When Co3FeTi2 (R-3m) is calculated with DFT-r2SCAN, the colour CIELAB (L*) is 81, the colour CIELAB (a*) is 5, the colour CIELAB (b*) is 1 and the colour CIELAB (C*) is 5. We ran r2SCAN+rVV10 on C14H6Br2S4 (P21/c) and found that its band centre from the valence band top (filled shells, Br 4p) is -3.83 eV. When PdIrMgY (F-43m) is calculated with DFT-r2SCAN, the unscreened plasma energy of free electrons is 3.62 eV, the lowest plasmon is 12.63 eV, the plasmonic quality −ε1/ε2 at 633 nm is 0.88, the sunlight absorbed by an opaque piece is 32 %, the daylight through a 10 nm film is 35 % and the mean interband ε2 from 800 to 2500 nm is 58. When PdHgLi2F8 (Cmmm) is calculated with DFT-HSE06, the calculated band gap is 3.2 eV. When YSc2Pt3 (P4/mmm) is calculated with DFT-r2SCAN, the shear modulus is 43.5 GPa, the Young's modulus is 118 GPa, the Poisson ratio is 0.36, the density is 11.2 g/cm³, the hydrostatic bulk modulus is 139 GPa and the universal anisotropy index is 0.05. When PtRh6V (P4/mmm) is calculated with DFT-r2SCAN, the states at Fermi level with spin-orbit coupling is 1.03 per eV per atom and the cohesive energy with spin-orbit coupling is 5.38 eV/atom. When Ga3La2Si (Fmmm) is calculated with DFT-r2SCAN, the states at the Fermi level per eV per atom of its element (La 5d) is 0.72, the states at the Fermi level per eV per atom of its element (La 4f) is 0.062, the states at the Fermi level per eV per atom of its element (Ga 4s) is 0.008, the states at the Fermi level per eV per atom of its element (Ga 4p) is 0.15 and the states at the Fermi level per eV per atom of its element (Si 3p) is 0.10. We ran r2SCAN+rVV10 on Sn5TlBr12 (C2/m) and found that its field gradient Vzz (Tl) is 5.38 ×10²¹ V/m² and its field gradient's asymmetry (Tl) is 0.03. When Bi2AgK5 (R-3m) is calculated with r2SCAN+rVV10, the mean Bader charge (K) is 0.72 e, the mean Bader charge (Ag) is -0.56 e and the mean Bader charge (Bi) is -1.52 e. When Mg14ScY (P4/mmm) is calculated with DFT-r2SCAN, the resistivity times mean free path along worst axis is 18.9 ×10⁻¹⁶ Ω m². We ran DFT-r2SCAN on Ga8Zn3Mg2 (C2/m) and found that its width of hyperbolic range is 0.00 eV and its mean interband ε2 from 800 to 2500 nm is 71. We ran r2SCAN+rVV10 shifted to the HSE06 gap on CuSc5Te8 (F-43m) and found that its direct absorption at 589 nm is 2.4 per μm and its efficiency of an ideal solar cell 0.5 μm thick by direct absorption is 20.6 %.